{"compound": "(100)-oriented ordered In0.5Ga0.5S surface", "space_group": "Pmn21, No. 31", "system": "slab thickness = 5.7 Å", "method": "HSE06@PBE", "calculated direct band gap [eV]": 1.592}